Computed values

formula & case & functional & nearest-neighbour Sn–Se distance, charge state +4 [Å] & Sn displacement from the ideal lattice site, charge state +4 [Å] & nearest-neighbour Sn–Pb distance, charge state -2 [Å] & Sn displacement from the ideal lattice site, charge state -2 [Å] \\
\hline
clausthalite (PbSe) & tin substitutional on selenium & DD-RSH-CAM & 2.70 & 2.14 & 3.01 & 0.00 \\